Simulation summary

crystal; case; theory; remark; O 1s core-level shift with respect to W-bound O in gaseous WOF4 [eV]; ΔBE_initial(O 1s) vs. O bonded to W in WOF4(g) [eV]; O 1s BE shift due to final-state effects, referenced to O bound to W in WOF4 vapor [eV]
(101) face of alpha-cristobalite SiO2 carrying 4.9 hydroxyls per square nanometre as single silanols; O atom (bonded to W) of intact adsorbed WOF4, 0.61 nm⁻² coverage; r²SCAN ΔSCF on r²SCAN+rVV10 geometries; not checked against measurements; -1.44; -0.61; -0.83